First-principles data

PBE0-D3(BJ) on r²SCAN+rVV10 geometries predicts that the reaction Si-CH3 + H2 → Si-H + CH4 of one molecule with one Si-CH3 bond in organosilicate glass (SiCOH) with one methyl group to each Si (modelled as Si22C22O33H66) (at one 1.84 Å bond picked as typical, with the attacked Si bonded to 3 O and 1 C, and the leaving C to 3 H and 1 Si at angles of 111°, 111° and 111° to the bond) (remark: the glass is a bond-switching model) has a calculated E_g (Γ point, unreacted cell without the molecule) of 7.60 eV, a calculated reactant-state energy gap of the cell at the Gamma point (molecule alongside) of 7.66 eV, a calculated Γ-point band gap of the cell at the transition state of 6.38 eV and a calculated zone-center band gap of the reacted supercell of 7.61 eV. RPBE//rev-vdW-DF2 gives Ru(acac)(CO)2 adsorbed on Ru/Si-terminated CsCl-type RuSi(110) (acac: acetylacetonate) (remark: the same calculation in rev-vdW-DF2 missed its lab check) a formation energy ΔE_f with respect to solid ruthenium and gaseous CH4, H2O and H2 of 10.20 eV.